Computed values

formula & symmetry & system & functional & remark & result \\
\hline
bare, unpassivated (0001) surface of the α polymorph of Al$_{2}$O$_{3}$ & - & C atom (in C5H7O2; bonded to O and 2 C; one of 2 alike) of reacted acetylacetone (enol) (split into C5H7O2 (on Al) and H (on O)), surface concentration Γ = 0.73 nm⁻² & HSE06 ΔSCF on r2SCAN+rVV10 geometries & not checked against measurements; other products may be lower; less sure, as electrons probably drifted into a level that the hole pulls down & C 1s XPS binding-energy shift w.r.t. C bonded to O and 2 C in gas-phase 2,4-pentanedione (Hacac), bond lengths C-O 1.25 Å and C-C 1.43 to 1.50 Å -0.28 eV \\
H/Ru(0001) (1 ML, fcc hollow) & - & C atom (bonded to 3 H and C; one of 4 alike) of intact adsorbed SiH2(NEt2)2, surface concentration Γ = 0.63 nm⁻² & PBEsol ΔSCF on r2SCAN+rVV10 geometries & not checked against measurements; at best metastable, as a reacted form is lower & core-level C 1s binding-energy shift (relative to C bonded to 3 H and C in gaseous SiH2(NEt2)2, after adding the adsorbate-free surface's work function) -0.55 eV \\
adsorbate-free Co (0001) facet & - & C atom (in CO; bonded to O, and to Co of the surface; one of 2 alike) of the adsorbed product of the step Co(C5H5)(CO)* → Co(C5H5)* + CO* (earlier: CoCp(CO)2 dissociates at its bond to CO), surface concentration Γ = 1.19 nm⁻² & PBEsol ΔSCF on r2SCAN+rVV10 geometries & not checked against measurements; the product may have lower forms & C 1s CLS (ref. C bonded to O and Co in gaseous Co(C5H5)(CO)2, work function of the adsorbate-free surface added) -1.95 eV \\
C & Fd$\bar{3}$m, No. 227 & Al-S pair (Al$_\text{C}$–S$_\text{C}$), charge -1, atom: C with 3 C at 1.51 Å and 1 Al at 1.74 Å, 1.7 Å from the defect & PBEsol ΔSCF on r2SCAN geometries & such values missed their lab check; one k-point can split like atoms by about 0.3 eV & ΔBE(C 1s) vs. defect-free bulk -2.87 eV \\
adsorbate-free W (110) facet & - & C atom (in C5H4; bonded to H and 2 C, and to W of the surface; one of 2 alike) of the adsorbed product of the step C5H5* → C5H4* + H* (earlier: Cp is adsorbed alone), surface concentration Γ = 0.88 nm⁻² & RPBE ΔSCF on r2SCAN+rVV10 geometries & not checked against measurements; the product may have lower forms & core-level C 1s binding-energy shift (relative to C bonded to H and 2 C in gaseous CpH, C-C 1.35 to 1.46 Å, after adding the adsorbate-free surface's work function) -0.85 eV \\
adsorbate-free Ni (111) facet & - & C atom (in C2H5Zn; bonded to 2 H, C and Zn) of the adsorbed product of the step ZnEt2 → ZnEt* + Et*, surface concentration Γ = 1.20 nm⁻² & r2SCAN ΔSCF on r2SCAN+rVV10 geometries & not checked against measurements; the product may have lower forms & core-level C 1s binding-energy shift (relative to C bonded to 2 H, C and Zn in gaseous ZnEt2, after adding the adsorbate-free surface's work function) -1.39 eV; initial-state part of the C 1s shift (relative to C bonded to 2 H, C and Zn in gaseous ZnEt2, after adding the adsorbate-free surface's work function) 0.81 eV; final-state (screening) part of the C 1s shift (relative to C bonded to 2 H, C and Zn in gaseous ZnEt2, after adding the adsorbate-free surface's work function) -2.20 eV \\
hydroxylated monoclinic HfO2(-111), with 2.3 terminal OH and 2.3 bridging OH per nm² & - & C atom (bonded to 2 H and 2 C; one of 2 alike) of intact adsorbed butanal, coverage 0.76 per nm² & r2SCAN ΔSCF on r2SCAN+rVV10 geometries & not checked against measurements; a bond of the surface opens & core-level C 1s binding-energy shift (relative to C bonded to 2 H and 2 C in gaseous butanal, a mean over 2 such atoms) -1.32 eV; initial-state part of the C 1s shift (relative to C bonded to 2 H and 2 C in gaseous butanal, a mean over 2 such atoms) -0.28 eV; final-state (screening) part of the C 1s shift (relative to C bonded to 2 H and 2 C in gaseous butanal, a mean over 2 such atoms) -1.04 eV \\
bare (101) surface of anatase TiO$_{2}$ & - & C atom (bonded to H and 2 C) of intact adsorbed acetylacetone (enol), surface concentration Γ = 0.86 nm⁻² & HSE06 ΔSCF on r2SCAN+rVV10 geometries & not checked against measurements & C 1s XPS chemical shift vs. C bonded to H and 2 C in the free acetylacetone (Hacac) molecule 0.36 eV \\
bare (100) face of TiN & - & C atom (in C9H24HfN3; bonded to 3 H and N; one of 3 alike) of the adsorbed product of the step Hf(NEtMe)4 → Hf(NEtMe)3* + NEtMe*, surface concentration Γ = 0.86 nm⁻² & PBEsol ΔSCF on r2SCAN+rVV10 geometries & not checked against measurements; the product may have lower forms; the hole is probably overscreened in this small cell & core-level C 1s binding-energy shift (relative to C bonded to 3 H and N in gaseous Hf(NEtMe)4, a mean over 4 such atoms, after adding the adsorbate-free surface's work function) -1.34 eV \\
monoclinic ZrO$_{2}$($\bar{1}$11) hydroxylated to 4.5 bridged OH groups/nm² & - & C atom (bonded to H and 2 C; one of 5 alike) of intact adsorbed benzaldehyde, surface concentration Γ = 0.75 nm⁻² & r2SCAN ΔSCF on r2SCAN+rVV10 geometries & not checked against measurements; a bond of the surface opens & core-level C 1s binding-energy shift (relative to C bonded to H and 2 C in gaseous benzaldehyde, a mean over 5 such atoms) -1.21 eV; initial-state part of the C 1s shift (relative to C bonded to H and 2 C in gaseous benzaldehyde, a mean over 5 such atoms) -0.12 eV; final-state (screening) part of the C 1s shift (relative to C bonded to H and 2 C in gaseous benzaldehyde, a mean over 5 such atoms) -1.09 eV \\
bare wurtzite ZnO(10$\bar{1}$0) surface & - & C atom (in C6H18HfN3; bonded to 3 H and N; one of 6 alike) of the adsorbed product of the step Hf(NMe2)4 → Hf(NMe2)3* + NMe2*, surface concentration Γ = 0.75 nm⁻² & PBEsol ΔSCF on r2SCAN+rVV10 geometries & not checked against measurements; the product may have lower forms & C 1s binding-energy shift relative to gas-phase Hf(NMe2)4 (C bonded to 3 H and N), averaged over 8 atoms of this kind -0.10 eV \\
Si$_{0.5}$Ge$_{0.5}$(100)(2×1) surface with one hydrogen atom bonded to each end of every dimer & - & C atom (in C12H15Ru; bonded to H and 2 C; one of 3 alike) of reacted (benzene)(1,3-cyclohexadiene)ruthenium (turned into C12H15Ru (with H from the slab, on Si)), surface concentration Γ = 0.82 nm⁻² & HSE06 ΔSCF on r2SCAN+rVV10 geometries & not checked against measurements; one random arrangement of the alloy; other products may be lower; less sure, as electrons probably drifted into a level that the hole pulls down & core-level C 1s binding-energy shift (relative to C bonded to H, 2 C and Ru in gaseous Ru(C6H6)(chd), a mean over 6 such atoms) -0.85 eV \\
adsorbate-free Ta (110) facet & - & C atom (in C2H2; bonded to H and C, and to 3 Ta of the surface; one of 2 alike) of reacted C2H4 (split into C2H2 (on Ta) and 2 × H (on Ta)), surface concentration Γ = 0.81 nm⁻² & PBEsol ΔSCF on r2SCAN+rVV10 geometries & not checked against measurements; other products may be lower & C 1s CLS (reference: C bonded to 2 H and C in C$_{2}$H$_{4}$ gas, adsorbate-free surface WF added) -2.40 eV \\
bare AlN(10-10) & - & C atom (in C2H5Zn; bonded to 3 H and C) of the adsorbed product of the step ZnEt2 → ZnEt* + Et*, coverage 1.08 per nm² & PBEsol ΔSCF on r2SCAN+rVV10 geometries & not checked against measurements; the product may have lower forms & shift in C 1s core-electron binding energy from that of C bonded to 3 H and C in gas-phase ZnEt2 -0.33 eV \\
adsorbate-free Al (111) facet & - & C atom (in C11H10Co2O5; bonded to 2 C and 2 Co) of the adsorbed product of the step CCTBA → CO* + C11H10Co2O5* (CCTBA dissociates at its Co-C bond), surface concentration Γ = 0.91 nm⁻² & RPBE ΔSCF on r2SCAN+rVV10 geometries & not checked against measurements; the product may have lower forms; a charge-transfer final state, so the main line may lie higher & core-level C 1s binding-energy shift (relative to C bonded to 2 C and 2 Co in gaseous CCTBA, after adding the adsorbate-free surface's work function) -2.01 eV \\
α-cristobalite SiO$_{2}$(101) surface with 4.9 single silanol groups per nm² & - & C atom (bonded to 2 H, O and C; one of 5 alike) of intact adsorbed Ta(OEt)5, surface concentration Γ = 0.61 nm⁻² & r2SCAN ΔSCF on r2SCAN+rVV10 geometries & not checked against measurements & core-level C 1s binding-energy shift (relative to C bonded to 2 H, O and C in gaseous Ta(OEt)5) -0.28 eV \\
4H-SiC & P63mc & vanadium (V, which isn't a vacancy) on Si's site next to interstitial F, 4H polytype, charge +2, on the Si site with 4 C at 1.88 to 1.89 Å, atom: C with 1 F at 1.46 Å and 3 Si at 1.87 Å, 1.5 Å from the defect & PBEsol ΔSCF on r2SCAN geometries & such values missed their lab check & C 1s XPS chemical shift vs. the equivalent site in the defect-free crystal 2.71 eV; C 1s core-level binding energy shift relative to the average over C sites in the perfect crystal 2.74 eV \\
β-Si$_{3}$N$_{4}$(0001) termination carrying 6.0 NH$_{2}$ + 6.0 NH per nm² & - & C atom (in a molecule with no bond to the surface; bonded to 3 H and C; one of 3 alike) of intact adsorbed (2,4-dimethylpentadienyl)(ethylcyclopentadienyl)ruthenium, surface concentration Γ = 0.67 nm⁻² & r2SCAN ΔSCF on r2SCAN+rVV10 geometries & not checked against measurements & core-level C 1s binding-energy shift (relative to C bonded to 3 H and C in gaseous Ru(EtCp)(dmpd), C-C 1.50 Å) -0.48 eV; initial-state part of the C 1s shift (relative to C bonded to 3 H and C in gaseous Ru(EtCp)(dmpd), C-C 1.50 Å) 0.18 eV; final-state (screening) part of the C 1s shift (relative to C bonded to 3 H and C in gaseous Ru(EtCp)(dmpd), C-C 1.50 Å) -0.66 eV \\
adsorbate-free Cu (111) facet & - & C atom (bonded to 3 H and C; one of 3 alike) of intact adsorbed tBuOH, surface concentration Γ = 1.14 nm⁻² & PBEsol ΔSCF on r2SCAN+rVV10 geometries & not checked against measurements; the hole is probably overscreened in this small cell & core-level C 1s binding-energy shift (relative to C bonded to 3 H and C in gaseous tBuOH, after adding the adsorbate-free surface's work function) -0.80 eV \\
H/Si(100)-(2×1) (1 ML, one H per dimer atom) & - & C atom (in C6H18N3V; bonded to 3 H and N; one of 6 alike) of the adsorbed product of the step Si-H* + V(NMe2)4 → Si-V(NMe2)3* + HNMe2, surface concentration Γ = 0.85 nm⁻² & PBEsol ΔSCF on r2SCAN+rVV10 geometries & not checked against measurements; the product may have lower forms & C 1s core-level shift with respect to C bound to 4 H atoms in gaseous CH$_{4}$ -0.27 eV \\
amorphous Si2N2O with 1.7 NH2, 3.4 OH and 3.4 NH per nm² & - & C atom (in C2HF3O2; bonded to 3 F and C) of reacted CF3COOH (inserted into a surface Si-N bond), coverage 0.85 per nm² & r2SCAN ΔSCF on r2SCAN+rVV10 geometries & not checked against measurements; one small patch, and a learned potential made the glass; the surface is metastable, as it has a lower form; other products may be lower & C 1s core-level shift with respect to C bound to 3 F and another C in gaseous CF$_{3}$COOH -1.88 eV; C 1s BE shift due to initial-state effects (ref. C bound to 3 F and C in CF$_{3}$COOH vapour) -0.63 eV; C 1s final-state shift vs. C with 3 F and one C as nearest neighbors in CF$_{3}$COOH vapor -1.25 eV \\
adsorbate-free Ir (111) facet & - & C atom (in C14H17Ru; bonded to H, 2 C and Ru; one of 7 alike) of the adsorbed product of the step Ru(EtCp)2 → C14H17Ru* + H* (Ru(EtCp)2 dissociates at a C-H bond of an ethyl's CH3), surface concentration Γ = 0.98 nm⁻² & RPBE ΔSCF on r2SCAN+rVV10 geometries & not checked against measurements; the product may have lower forms; a charge-transfer final state, so the main line may lie higher & core-level C 1s binding-energy shift (relative to C bonded to H, 2 C and Ru in gaseous Ru(EtCp)2, the lower in binding energy of 2 such, after adding the adsorbate-free surface's work function) 0.37 eV \\
bare Rh(111) & - & C atom (in C4CrO4; bonded to O and Cr, and to Rh of the surface; C-O 1.17 Å, C-Cr 2.02 Å, C-surface Rh 2.03 Å) of reacted Cr(CO)6 (split into C4CrO4 (on Rh) and 2 × CO (on Rh)), coverage 1.01 per nm² & PBEsol ΔSCF on r2SCAN+rVV10 geometries & not checked against measurements; other products may be lower & C 1s BE shift (adsorbate-free surface WF added, ref. C bound to O and Cr in Cr(CO)$_{6}$ gas) -3.10 eV \\